1. CoRuGeSi (space group P4mm): MACE-MPA-0 (machine-learned potential) volume 13.2 Å³ per atom
2. TiNiSi2 (space group P4/mmm): LDA density of states within about 0.2 eV of the Fermi level 0.462 states/eV per atom, mean Fermi velocity 4.380 10⁵ m/s